DFT results

Q: What does MACE-MPA-0 (machine-learned potential) give for the (100) face of CoB [Pnma] (7.6 Å film)?
A: The γ<sub>surf</sub> is 2.60 J/m2.

Task: estimate the r²SCAN result for the (110) face of CsCl-type LiAg [Pm-3m] (13.4 Å film) (remark: doubtful: it includes the strain energy of another functional's geometry).
Answer: γ<sub>surf</sub> 0.68 J/m2

Q: What does GGA-PBEsol give for the (010) surface of InGaN2 [Cm] (6.7 Å film)?
A: The γ<sub>surf</sub> is 1.50 J/m2.

Task: estimate the PBE+rVV10L result for a 2D slab of Al<sub>2</sub>SeS [R3m] (1 layer).
Answer: EA 3.99 eV